Simulation summary

r2SCAN-D4//rev-vdW-DF2 run on solid C3H6Cl6Si3 (SMILES Cl[Si]1(Cl)C[Si](Cl)(Cl)C[Si](Cl)(Cl)C1), molecular crystal, space group P-1, 2 formula units per primitive cell (remark: the same calculation in rev-vdW-DF2 missed its lab check on differences between like compounds; melting and decomposition are ignored) finished: log10 of the 25 °C saturation vapor pressure in Pa = 0.7, log10 of the 75 °C saturation vapor pressure in Pa = 2.9, log10 of the 125 °C saturation vapor pressure in Pa = 4.4, log10 of the 175 °C saturation vapor pressure in Pa = 5.7, sublimation temperature at 1 Torr vapor pressure = 329 K
r2SCAN with semicore states run on amorphous phase of In-Ga-Zn-O with 1:3:2 cation stoichiometry, O atom (bonded to 2 In and 2 Zn at 1.98 to 2.21 Å), defect-free, quenched sample 2 (remark: such values missed their lab check; a learned potential made the glass) finished: oxygen-17 quadrupolar coupling C_Q = 2.62 MHz
RPBE//rev-vdW-DF2 run on SiClF₂(a) → SiF₂(a) + Cl(a) on CoSi(100)-Co/Si (remark: not checked against measurements) finished: reaction energy with each species adsorbed separately = 0.14 eV
r2SCAN+rVV10 run on free-standing (110) slab of monoclinic (P21/c) HfO₂ with 4 cation layers, bare (remark: not checked against measurements) finished: effective coordination number (ECoN) of cation layer 1, counted from the surface (average of the two surfaces) = 5.3, effective coordination number (ECoN) of cation layer 2, counted from the surface (average of the two surfaces) = 6.4
LAK on r2SCAN geometries run on a-InGaZnO₄ at a low density of 4.75 g/cm³, O atom (bonded to 2 In, 1 Ga and 1 Zn; 3.50 Å from the defect) at an O vacancy holding one H (charge +1; as H on metal; the missing O was bonded to 2 In and 1 Ga; nearest metals Ga at 1.8 Å, In at 2.3 Å, In at 2.4 Å, Ga at 3.3 Å and Zn at 3.4 Å) (remark: such values missed their lab check; a learned potential made the glass; the sign means little, as η is near 1) finished: oxygen-17 quadrupolar coupling C_Q = 3.54 MHz
PBE0-D3(BJ) on r2SCAN+rVV10 geometries run on hydrogenated a-SiC containing 42 atom % H (Si₄₀C₄₄H₆₀ supercell), reaction Si-Si + NH3 → Si-NH2 + H-Si of one molecule with one Si-Si bond, at one 2.33 Å bond picked as typical, with the attacked Si bonded to 1 H, 1 C and 2 Si, and the leaving Si to 3 C and 1 Si at angles of 99°, 103° and 114° to the bond (remark: the same calculation in r2SCAN+rVV10 missed its lab check on reaction energies; the glass is a bond-switching model; other bonds change too) finished: ΔE_rxn (vs. free molecule + empty glass, negative = favourable) = 1.45 eV
rev-vdW-DF2 run on the reaction BC* → B* + C* on Al/Rh-terminated RhAl(110) finished: B-C bond length in the transition state (breaking bond) = 2.29 Å, abs(ν_imag) at the TS, rigid slab = 227 cm-1, transition-state net Bader charge of the adsorbate = -1.55 e, ΔE_ZPE‡ for the forward reaction = -0.06 eV
rev-vdW-DF2 with HSE06 band edges run on alpha-quartz SiO2 (P3221), Br on O's site, with the pure elements as reservoirs (remark: not converged with the cell's size; not checked against measurements) finished: defect formation enthalpy with the Fermi energy at midgap = 5.06 eV, preferred defect charge q with the electron chemical potential at mid-gap = 1 e